DFT results

HSEsol predicts that a (110)-oriented surface of RuRhAl₂ intermetallic (Fm-3m) (10.5-Å-thick slab) (remark: doubtful: it includes the strain energy of another functional's geometry) has an E_surf of 2.69 J m-2. rMS-RPBEl gives the (100) surface of Ga2SbS4 (I4/m) (7.2 Å film) (remark: doubtful: it includes the strain energy of another functional's geometry) an E_surf of 0.03 J m-2. DFT (PBEsol) predicts that a (10-10)-oriented surface of titanium indium antimonide (Ti₆InSb₂) (P-62m) (6.3-Å-thick slab) has an E_surf of 1.77 J m-2. DFT (r2SCAN) gives a (110)-oriented surface of Pd₄AuSn intermetallic (C2/m) (10.7-Å-thick slab) an E_surf of 1.49 J m-2. DFT (r2SCAN) gives the (100) surface of Ba5Mg (C2/m) (6.8 Å film) an E_surf of 0.32 J m-2. hybrid DFT (HSE06) gives a (110)-oriented surface of Nb₈Au intermetallic (I4/mmm) (13.7-Å-thick slab) (remark: doubtful: it includes the strain energy of another functional's geometry) an E_surf of 2.75 J m-2. r²SCAN+SOC predicts that a (10-11)-oriented surface of WPd₄ intermetallic (R-3m) (9.5-Å-thick slab) (remark: doubtful: it includes the strain energy of another functional's geometry) has an E_surf of 1.99 J m-2. EAM (force field) predicts that a (0001)-oriented surface of Ta₅W₂ intermetallic (R-3m) (13.0-Å-thick slab) has an E_surf of 2.71 J m-2. SevenNet-l3i5 (machine-learned potential) predicts that a (100)-oriented surface of Zr₂Co₂Al intermetallic (Immm) (8.0-Å-thick slab) has an E_surf of 1.58 J m-2. DFT (PBEsol) gives a (100)-oriented surface of nickel gallium antimonide (Ni₅Ga₂Sb) (I4/mmm) (5.6-Å-thick slab) an E_surf of 1.65 J m-2. DFT (PBEsol) predicts that a (100)-oriented surface of Zr₅Ru intermetallic (C2/m) (10.2-Å-thick slab) has an E_surf of 1.71 J m-2. hybrid DFT (HSE06) gives a (100)-oriented surface of Sc₅Co₂In₄ intermetallic (Pbam) (3.7-Å-thick slab) (remark: doubtful: it includes the strain energy of another functional's geometry) an E_surf of 1.27 J m-2. DFT (r2SCAN) gives a (110)-oriented surface of magnesium beryllium selenide (MgBeSe₂) (I-42d) (10.0-Å-thick slab) an E_surf of 0.52 J m-2. rev-vdW-DF2 gives a (11-20)-oriented surface of Ta₃HfC₂As₂ (P3m1) (6.6-Å-thick slab) (remark: doubtful: it includes the strain energy of another functional's geometry) an E_surf of 2.64 J m-2. DFT (PBEsol) gives the (100) surface of Zr4IrGa (I422) (13.2 Å film) an E_surf of 2.10 J m-2. hybrid DFT (HSE06) gives a (001)-oriented surface of actinium copper oxide (Ac₂Cu₂O₅) (C2/m) (9.8-Å-thick slab) (remark: doubtful: it includes the strain energy of another functional's geometry) an E_surf of 1.35 J m-2. PET-OMat-S (machine-learned potential) gives a (010)-oriented surface of iron gallium germanide (FeGaGe) (Fddd) (8.5-Å-thick slab) an E_surf of 1.12 J m-2. DFT (PBEsol) predicts that the (001) surface of Mg4Sn3 (Immm) (11.3 Å film) has an E_surf of 0.75 J m-2. hybrid DFT (HSE06) predicts that a (111)-oriented surface of VMo intermetallic (Fd-3m) (10.5-Å-thick slab) (remark: doubtful: it includes the strain energy of another functional's geometry) has an E_surf of 3.40 J m-2. MACE-MPA-0 (machine-learned potential) predicts that a (001)-oriented surface of Y₃Co intermetallic (Pnma) (6.2-Å-thick slab) has an E_surf of 0.91 J m-2. PET-OMat-S (machine-learned potential) predicts that a (11-20)-oriented surface of magnesium scandium selenide (MgSc₂Se) (R-3m) (7.2-Å-thick slab) has an E_surf of 0.81 J m-2. DFT (r2SCAN) predicts that a (010)-oriented surface of lanthanum aluminum silicide (La₂AlSi) (Amm2) (9.0-Å-thick slab) has an E_surf of 1.16 J m-2. DFT-LDA gives a (010)-oriented surface of Ga₃NAsSb (Imm2) (5.9-Å-thick slab) (remark: doubtful: it includes the strain energy of another functional's geometry) an E_surf of 0.63 J m-2. HSEsol predicts that a (11-20)-oriented surface of strontium nickel germanide (Sr₂NiGe) (R3m) (4.2-Å-thick slab) (remark: doubtful: it includes the strain energy of another functional's geometry) has an E_surf of 0.71 J m-2.